DFT results

We ran r2SCAN+rVV10 on an isolated slab with 5 metal-atom layers built from bulk ferroelectric Pca21 Hf<sub>0.5</sub>Zr<sub>0.5</sub>O<sub>2</sub> in the (111) orientation (polar axis c, Hf and Zr in alternate planes, with 1 NH3 taken up on each face per 45 Å² cell) (remark: not checked against measurements; sensitive to the arrangement of H; the k-mesh can miss a band edge) and found that its ionisation energy (polarization's positive face) is 4.27 eV, its ionisation energy (polarization's negative face) is 5.81 eV, its electron affinity (polarization's positive face) is 1.29 eV, its electron affinity (polarization's negative face) is 2.83 eV and its calculated band gap (counting any surface states) is 2.98 eV.